Computed values

O9ReW2 in No. 65, +1.5% uniaxial strain along [100]
functional: DFT-LDA
energy relative to the unstrained cell: 2.088 meV/atom
uniaxial stress, positive in tension: 3.397 GPa